Within WC, the (1 0 0) facet of Li₂GeO₃ (Cmc2₁, #36) (9.6 Å thick layer) is found to have an ionization energy of 6.0 eV.